revTPSS predicts that cubic hafnium(IV) nitride has a calculated bandgap of 1.1 eV. As measured, it has a band gap of 1.8 eV (cubic (c-Hf3N4)).